We ran r²SCAN on In_Pb in Cs2PbTe2 (#15) (1 of 6 replaced) and found that its net spin moment of the cell is 1 μB and its largest spin moment on one atom is 0.209 μB.